Computed values

HSE06 predicts that the In₃Ga₂Te₅ (100) surface in No. 139 (t_film = 8.6 Å) (remark: doubtful) has a mean density of states in a window of roughly ±0.2 eV centred on EF of 0.257 states/eV per atom.
HSE06 predicts that the Mo₄Cr (110) surface in No. 87 (t_film = 9.7 Å) (remark: doubtful: it includes the strain energy of another functional's geometry) has a surface formation energy of 3.57 J/m^2.
r2SCAN gives Ti substituting for V in A15 V3Sn in Pm-3n (1 in 24) an energy of substitution of -0.09 eV.
SevenNet-0 (machine-learned potential) predicts that TaPdZn₂ in No. 123 (remark: doubtful: it relaxed to a cell whose proportions differ from the given one's by over 8%) has a lowest zone-center optical phonon frequency (negative if imaginary) of 82.57 1/cm.
PBEsol gives the (110) surface of TmVO4 in I41/amd (5.0 Å film) a net magnetic moment μ of 0.33 Bohr magnetons per atom.
HSE06 predicts that a W_{Mg} center in chalcopyrite magnesium germanium phosphide (12.5% W substitution) (remark: doubtful) has a theoretical largest gap near EF of 0.799 eV. Experimentally, undoped MgGeP2 (sphalerite, F-43m) has a band gap of 2.0 eV.
r2SCAN+rVV10 gives Ge₄SSe₃ in No. 36 a cell volume per atom of 23.0 Å3/atom.
SOGGA predicts that a (010) film of MoCr (about 11 Å thick ({110} on the underlying cubic axes), with Ti for the outermost Cr) has a vacuum work function of 4.78 eV.
PBEsol gives a Pb_{Sb} center (next to 3 Cd and 1 Sb) in Cd₃Tl₂Sb₃ in No. 2 (1/12 substitution) a cell length a of 4.831 Å, a cell parameter along the b axis of 8.915 Å, a unit cell dimension c of 11.96 Å, a doped-site bond distance d_avg, averaged over the 4 nearest neighbours of 2.927 Å and a change in cell volume per atom of 0.517 %.
r2SCAN+D3(BJ) predicts that a N_{C} center (next to 3 Nb and 3 Zr) in ZrNb₃Al₂C₂ in No. 156 (1/8 substitution) has an energy of substitution of -1.43 eV.
r2SCAN predicts that a Va_{Na}× center in CsNaSe in No. 129 (periodic cell with 24 atoms) has a total spin magnetic moment of the cell of 1 Bohr magnetons and a maximum atom-resolved spin moment of 0.165 Bohr magnetons.
r2SCAN+SOC predicts that Au substituting for Ru (next to 8 Al, 2 Co, 1 Ni and 3 Ru) in Ru3CoNi2Al6 in Amm2 (1 in 6) has a mean density of states in a window of roughly ±0.4 eV centred on EF of 0.345 states/eV per atom.
r2SCAN gives a Zr_{Ti} center (site 1 of 2) in BaSr₂Ti₃O₉ in No. 164 (1/6 substitution) a cell length a of 5.629 Å, a unit cell dimension c of 6.894 Å, a doped-site bond distance d_avg, averaged over the 6 nearest neighbours of 2.070 Å and a change in cell volume per atom of 2.898 %.
PBEsol gives the Ba₅RhAu₂ (010) surface in No. 55 (t_film = 13.4 Å) (remark: doubtful: the cells may differ in a second way, such as a distortion that only some of them made, so their differences needn't come from the stated change) a vacuum work function of 2.36 eV.
r2SCAN predicts that the (010) surface of LaY3S6 in P21/m (7.9 Å film) has a VBM depth below vacuum of 5.78 eV.
HSE06 gives Ca₄Mg₃ in No. 148 a mean density of states in a window of roughly ±0.4 eV centred on EF of 0.723 states/eV per atom.
PBEsol predicts that the MgCdZn₂Se₄ (010) surface in No. 8 (t_film = 4.1 Å) has an electron affinity (EA) of 3.52 eV.
HSE06 predicts that the (010) surface of Cd2HgSeTe2 in Cmc21 (3.9 Å film) has a mean nearest-neighbor separation of 2.659 Å, a height difference between the highest and lowest nuclei in the film of 2.163 Å and a minimum atomic pair distance r_min of 2.598 Å.
r2SCAN gives the In₂AlN₂As (100) surface in No. 44 (t_film = 3.7 Å) a VBM depth below vacuum of 5.56 eV.
PBEsol gives Sc₄Au₂CuGa in No. 166 (remark: without LO-TO splitting) a highest phonon wavenumber at q = 0 (without LO–TO splitting) of 222 1/cm.
PBEsol predicts that the strontium digermanide (11-20) surface in No. 166 (t_film = 8.2 Å) has a surface formation energy of 0.74 J/m^2.
optB88-vdW predicts that the Ca₂In₂Bi₃ (110) surface in No. 12 (t_film = 8.7 Å) has a mean density of states in a window of roughly ±0.2 eV centred on EF of 0.601 states/eV per atom.
MS-B86bl predicts that Si substituting for Al (11-fold site) in CrPt2Al4 in C2/m (1 in 24) (remark: doubtful) has a total spin magnetic moment of the cell of 0.119 Bohr magnetons.
rMS-RPBEl predicts that LaSnBi2 in C2/m has a mean density of states in a window of roughly ±0.4 eV centred on EF of 0.593 states/eV per atom.
r2SCAN+D3(BJ) gives a neutral Ga vacancy (next to 1 Ga, 2 S and 1 Se) in In2Ga2SSe3 in Pm (32-atom cell, from the pure elements) a formation enthalpy of 2.93 eV.
mBEEF gives Co substituting for Sc in rock-salt ScS in Fm-3m (1 in 16) a mean density of states in a window of roughly ±0.4 eV centred on EF of 0.510 states/eV per atom.
HSE06 gives a Va_{Te}× center in a sheet of Cr₂PdTe₆ (periodic cell with 36 atoms) (remark: doubtful: the moment doesn't fit the electron count, so bands are partly filled on this k-mesh) a theoretical electronic gap between occupied and empty levels of 0.000 eV, a total spin magnetic moment of the cell of 22.11 Bohr magnetons and a maximum atom-resolved spin moment of 3.404 Bohr magnetons.
r2SCAN gives In₆AsP₅ in No. 157 an E_form of -0.37 eV/atom.
HSE06 gives a Va_{Sc}× center (next to 1 Bi, 2 Ge and 3 Te) in Sc₈Ge₃BiTe₄ in No. 166 (32-atom host supercell, chemical potentials taken from the elemental phases) (remark: doubtful: it includes the strain energy of another functional's geometry) a formation enthalpy of 3.23 eV.
HSE06 gives the hexagonal HoH₃O₃ (0001) surface (t_film = 3.5 Å) an electron affinity (EA) of 1.11 eV.
WC gives the Y₃Se₂S₂ (001) surface in No. 12 (t_film = 20.4 Å) a mean density of states in a window of roughly ±0.2 eV centred on EF of 0.275 states/eV per atom.
WC gives the Y₃Sc₂ (11-20) surface in No. 166 (t_film = 5.1 Å) a mean density of states in a window of roughly ±0.2 eV centred on EF of 2.423 states/eV per atom.